Calculated properties

corundum (aluminum(III) oxide), substitutional Ta impurity at the Al site (Ta_Al), neutral charge state, spin moment 2 μ_B, defect density 1×10²⁰ cm⁻³, orientationally averaged by PBEsol (partly with r²SCAN force constants) + T-matrix and Boltzmann transport (remark: the same calculation in r2SCAN missed its lab check; leaves out scattering by the defect's spin or reorientation; may not be converged in the phonon mesh; sensitive to a small gap between the defect's levels) → relative lowering of the 300 K lattice thermal conductivity 37 %, excess thermal resistivity at room temperature 16 m K/kW
amorphous In-Ga-Zn-O (In:Ga:Zn = 1:2:1), O atom (bonded to 2 Ga and 1 Zn; 3.15 Å from the defect) at an O vacancy (charge 0; the missing O was bonded to 1 In, 1 Ga and 1 Zn; nearest metals Ga at 1.7 Å, Zn at 1.7 Å, In at 2.9 Å, Ga at 3.1 Å and Ga at 3.2 Å) by r2SCAN (remark: such values missed their lab check; a learned potential made the glass; includes a lasting rearrangement of the glass) → C_Q(¹⁷O) 5.41 MHz, quadrupole asymmetry parameter η 0.10
IrAl in Pm-3m, substitutional Fe impurity at the Al site (Fe_Al) by PBEsol on r²SCAN geometries (remark: not checked against measurements) → defect formation energy of dissolved Fe, chemical potentials fixed by bulk Fe and bulk Al 1.90 eV
C atom in an interstitial position near the boundary between nitrided SiO2 and 4H-SiC polar faces, 5.9 Å into the 4H-SiC from interface 1, the Si face, (0001), of 4H-SiC against nitrided SiO2, bonded to 1 C + 2 Si at charge +2, bonded to 1 C + 3 Si at charge -2 by r2SCAN (remark: one site in one model; the same calculation in HSE06 missed its lab check) → U_eff (q = +1) 0.63 eV
amorphous Ga-Zn oxide (Ga:Zn = 5:1), Zn atom (bonded to 4 O; 3.64 Å from the defect) at an O vacancy (charge 0; the missing O was bonded to 2 Ga and 1 Zn; nearest metals Ga at 1.2 Å, Ga at 1.6 Å, Zn at 2.5 Å, Ga at 3.1 Å and Ga at 3.3 Å) by HSE06 on r²SCAN geometries (remark: such values missed their lab check; a learned potential made the glass) → ⁶⁷Zn C_Q -16.9 MHz
AlN(10-10) with coadsorbed NH2 and H, one on each first-layer Al and N atom, respectively, Cl atom (bonded to Mo; Cl-Mo 2.31 Å) of intact adsorbed MoO2Cl2, surface concentration Γ = 1.08 nm⁻² by r²SCAN+rVV10 → vertical distance above the highest heavy atom of the adsorbate-free surface 3.0 Å
4-atom Al cluster on hydroxylated monoclinic HfO2(-111), with 2.3 terminal OH and 2.3 bridging OH per nm², adsorption only, no surface reaction by rev-vdW-DF2 (remark: the same calculation in r2SCAN+rVV10 missed its lab check; the flat form isn't level) → E(heaped or upright) − E(flat-lying) -0.08 eV
Al3Hf in I4/mmm, free-standing 2.88 nm thick (001) film, D022 structure, 13 atomic layers, both faces Al-terminated by r2SCAN (remark: not checked against measurements) → excess energy with respect to bulk at 0 K with metallic aluminum as the reference for surplus atoms 0.100 eV per atom, excess energy per unit nominal surface area at 0 K with metallic aluminum as the reference for surplus atoms 1.36 J m-2
β-Si3N4(0001) with 6.0 Cl and 6.0 NH per nm², etch step (*N)SiCl3 + HCl(g) + H2O(g) → *NH + H2O(g) + SiCl4(g) (HCl breaking the last Si-N back bond, with H2O as the proton's relay; once the site has reacted with 2 HCl), 1.50 nm² cell by HSE06-D3(BJ)//r²SCAN+rVV10 (remark: not checked against measurements; includes the strain of a crowded layer) → E_coads (both molecules before reaction, negative when bound) -0.63 eV, relative energy of the separated products (separated reactants = 0) -0.91 eV, final-state energy relative to the separated reactants (products still adsorbed) -1.83 eV, desorption energy E_des of both gas-phase products 0.91 eV
near-interface oxygen vacancy at the Al2O3/In0.5Ga0.5As(001) interface with cation termination, 0.0 Å into the amorphous Al2O3 from interface 2, the lower cation-terminated (001) face of In0.5Ga0.5As against Al2O3, total charge +1, reaction: H in the O vacancy → the vacancy + H on a nearby anion by r²SCAN + transition-state theory with a kT/h prefactor (remark: one path at one site in one model; the products have a lower arrangement; not checked against measurements) → log10(k_reverse [s⁻¹]) at 125 °C, incl. ZPE 7.0, log10(k_reverse [s⁻¹]) at 400 °C, incl. ZPE 9.6
bixbyite diindium trioxide in Ia-3, substitutional Rh impurity at the In site (Rh_In), charge +2, spin 1, on the In site with 6 O at a mean 2.18 Å, about Ci symmetry, nucleus: Rh with 6 O at 1.87 to 2.03 Å, part of the defect and with the most spin by HSE06 (remark: transition-metal guests' couplings missed their lab check; the orbital term is left out, and may be large) → smallest-magnitude principal value of the ¹⁰³Rh hyperfine tensor 14.0 MHz, ¹⁰³Rh principal hyperfine coupling of intermediate magnitude 44.1 MHz, largest-magnitude eigenvalue of the ¹⁰³Rh hyperfine tensor A 46.3 MHz, A_iso core-polarization term for ¹⁰³Rh 12.9 MHz
hafnium(IV) silicate in I41/amd, substitutional vanadium impurity at the Hf site, charge 0, spin 1/2, about D2d symmetry, nucleus: Si with 4 O at 1.63 Å, 2.94 Å from the atom with the most spin, mean of 2 alike by DD-PBE0 on HSE06 geometries (remark: the isotropic part lacks core polarization) → isotropic part of the ²⁹Si hyperfine tensor -2.74 MHz, ²⁹Si dipolar hyperfine coupling T (A∥ = a_iso + 2T) -0.68 MHz
reaction MoCp(CO)2(NO)* → MoCp(CO)2* + NO* on Mo(321) precovered with 10.8 H per nm², A = 1.67 nm² by rev-vdW-DF2 (remark: this method missed its lab check on clean surfaces' barriers; a lower path, on which other bonds change too, may exist) → transition-state energy referenced to the vapour-phase reactant -3.93 eV
clean (110) surface of IrO2, etch step *Ir + *OH + HF(g) → *Ir-F + H2O(g) (HF turning OH into H2O; once the site has reacted with 1 HF), cell area 1.20 nm² by rev-vdW-DF2//r²SCAN+rVV10 (remark: not checked against measurements; other bonds change too) → E(adsorbed products) − E(separated reactants) -0.98 eV
the reaction O2* → 2 O* on Rh(211) precovered with 1.7 (EtCp) per nm², 1.78 nm² cell by harmonic transition-state theory on r²SCAN+rVV10//rev-vdW-DF2 (remark: the same calculation in rev-vdW-DF2 missed its lab check on clean surfaces' barriers; any barrier to entering the layer is left out; the slab's lower magnetic state isn't used) → log10(s_r) at 300 °C, with s_r the reactive sticking coefficient without blocking by the layer 0.0
rutile (titanium(IV) oxide), substitutional Tc impurity at the Ti site (Tc_Ti), charge -1, spin 1, about D2h symmetry, nucleus: Ti with 6 O at 1.92 to 1.98 Å, 3.6 Å from the atom with the most spin, mean of 4 alike by DD-PBE0 on HSE06 geometries → spin-up minus spin-down electron count in the atom's Voronoi cell 0.005 electrons
titanium carbosilicide in P63/mmc, interstitial Be diffusion by optB86b-vdW on r²SCAN geometries (remark: not checked against measurements) → migration barrier within the (001) plane 0.90 eV, upper limit on the migration energy for diffusion in all three dimensions 4.44 eV, transition-state solution energy of Be, highest saddle, vs. elemental bulk Be 1.33 eV
free-standing (010) slab of polar orthorhombic (Pca21) Hf0.5Zr0.5O2 with 6 cation layers, polar axis c, Hf and Zr in alternate planes, 2×1 cell, bare, doped with 1 Sr for Hf and 1 O vacancy per 53 Å² cell, dopants in the outermost cation layer by one-shot HSE06 on r²SCAN+rVV10 orbitals and geometries (remark: not checked against measurements; the k-mesh can miss a band edge) → E_vac − E_VBM at the surface closest to the dopants 7.34 eV, VBM depth below the far-side vacuum level 8.85 eV, electron affinity χ on the dopant side 2.11 eV, E_EA at the face opposite the dopant side 3.62 eV, calculated energy band gap (counting any surface states) 5.23 eV
Ge-doped monoclinic Hf0.75Zr0.25O2 (P21/c) with 3.12% of cation sites substituted, fully relaxed Hf23Zr8GeO64 supercell, one special quasi-random structure by r²SCAN+rVV10 → mean static dielectric constant at fixed strain 18.0, smallest principal static relative permittivity, strain-clamped 15.0, intermediate principal component of the static permittivity tensor (clamped) 18.5, ε_max^S (static, largest principal value) 20.5
a-ZrO2, reaction Zr-O + HBr → Zr-Br + H-O of one molecule with one Zr-O bond, one site chosen for a low-lying TS, d(Zr–O) = 1.94 Å, ∠Zr–O–Zr = 150°, 6 O on the attacked Zr, 2 Zr on the leaving O by PBE0-D3(BJ) on r²SCAN+rVV10 geometries (remark: a learned potential made the glass; the molecule falls apart with no barrier; the attacked bond doesn't fully break) → calculated Γ–Γ gap of the periodic cell in the product configuration 5.45 eV
Zn(C2H5)2/Ir(111) precovered with hfac at a density of 1.9 nm⁻², 1.61 nm² cell, hfac: hexafluoroacetylacetonate by rev-vdW-DF2 → net atoms-in-molecules (AIM) charge of the adsorbate 0.49 e, ΔΦ (after minus before adsorption) -0.64 eV, largest harmonic frequency of the adsorbed species 3026 1/cm
gas-phase oxidative addition Pt(CH3)2(cod) + CH3CH2I → Pt(C2H5)(CH3)2(cod)I, cod: 1,5-cyclooctadiene by transition-state theory with Eckart tunneling on ωB97M-V//ωB97X-D3(BJ) (remark: this method missed its lab check on rates; may be far slower at low pressure; backside and radical paths weren't searched) → log10 of the reaction efficiency k/k_coll at 100 °C in the high-pressure limit -27.3, log10 of the reaction efficiency k/k_coll at 200 °C in the high-pressure limit -22.8, log10 of the reaction efficiency k/k_coll at 300 °C in the high-pressure limit -19.8, log10 of the reaction efficiency k/k_coll at 400 °C in the high-pressure limit -17.7
ferroelectric lithium metaniobate in R3c, substitutional Rh impurity at the Li site (Rh_Li) by r²SCAN with HSE06 band edges → zero-phonon line for electron capture in charge state +3 3.27 eV, Franck–Condon relaxation energy on electron trapping by the +3 charge state 0.75 eV, mean phonon energy ħω for electron capture at q = +3 72 meV, lower limit of the Huang-Rhys parameter for electron capture at q = +3 10.4, classical CC-diagram barrier to nonradiative electron trapping by a defect of charge +3 2.11 eV, free-to-bound emission linewidth at room temperature (electron capture in charge state +3) 0.58 eV
a shorted capacitor of polar (Pca21) Hf0.5Zr0.5O2 (001) between Nb-ended NbN(111) electrodes, 8 cation planes thick, ordered alloy, rock-salt NbN strained to fit the film, abrupt single-domain model, polarization counted from cubic fluorite, polarized from bottom to top, with one O moved from the film's outermost layer into the electrode at the bottom interface, one per 79 Å², neutral cell, planes counted from the interface that the polarization points away from by r²SCAN+rVV10 (remark: not checked against measurements; an electrode reconstructed; the defect may be spread over several sites) → average Bader charge of the cations in cation plane 1 2.32 e, average Bader charge of the cations in cation plane 2 2.67 e, average Bader charge of the cations in cation plane 3 2.67 e, average Bader charge of the cations in cation plane 4 2.67 e, average Bader charge of the cations in cation plane 5 2.67 e, average Bader charge of the cations in cation plane 6 2.66 e
SiH3SiH2SiH2 adsorbed on a silicon-terminated NiSi2(111) slab precovered with 15.6 nickel atoms per nm², A = 1.15 nm² by optB88-vdW//rev-vdW-DF2 (remark: the same calculation in rev-vdW-DF2 missed its lab check on clean surfaces; an adsorbate has partly split; an adsorbed state may be short-lived) → formation energy w.r.t. SiH4(g) + H2(g) -3.17 eV
molybdenum hemicarbide in Pbcn, substitutional Ti impurity at the Mo site (Ti_Mo), chemical potentials bounded by the elemental phases or spontaneous vacancy formation, competing compounds not considered by optB86b-vdW on r²SCAN geometries (remark: not checked against measurements) → Ti impurity formation energy in the Mo-rich limit, referenced to bulk Ti -1.37 eV, Ti impurity formation energy in the C-rich limit, referenced to bulk Ti -1.65 eV
reaction Si3H8* + Cl* → SiH3SiH2SiH2* + HCl* on Si-terminated PtSi(011) (axes b < a < c) precovered with 6.3 Cl per nm², A = 1.58 nm² by harmonic transition-state theory on RPBE//rev-vdW-DF2 → log10 of the site-normalized backward rate constant in s⁻¹ at unit coverages, 300 °C -6.9
zb-AlN:Li,V with Li on 8.33% and V on 8.33% of cation sites, fully relaxed Al40Li4V4N48 supercell, one special quasi-random structure by PBEsol (remark: not checked against measurements; an electronic state is unsure) → lattice parameter a 4.393 Å
diamond-cubic germanium in Fd-3m, In-P pair (In_Ge–P_Ge), at the measured lattice, charge 0, C3v symmetry, local vibrational mode: the highest of 2, 2-fold degenerate by r2SCAN → ω_harm 346 1/cm, harmonic wavenumber for a supercell of 64 lattice sites with single-k-point sampling 348 1/cm
one Ir atom inserted into an a-C:H network containing 36% hydrogen, most stable site in each amorphous cell, cell-averaged by r²SCAN+rVV10 on r²SCAN geometries (remark: not checked against measurements; the glass is a bond-switching model; charge or spin leaves the guest in some cells) → (−1/0) CTL above the VBM 1.46 eV
ruthenium monoaluminide in Pm-3m, Bi diffusion via vacancies, Al sublattice, paired with V_Al, rich limits at the elemental references or the onset of spontaneous vacancy formation, other compounds not considered by RPBE on r²SCAN geometries (remark: the same calculation in r2SCAN missed its lab check; a structure wasn't relaxed in its final electronic state; an upper bound; the vacancy wasn't relaxed in its final electronic state; diffusion in real samples may be far faster) → diffusion activation energy at the equilibrium vacancy concentration under Ru-rich conditions 4.85 eV, diffusion activation energy at the equilibrium vacancy concentration under Al-rich conditions 6.12 eV
gaseous Cu(CH3N(CH3)NH)(acac), acac: acetylacetonate by ωB97X-D3(BJ) → μ 5.28 D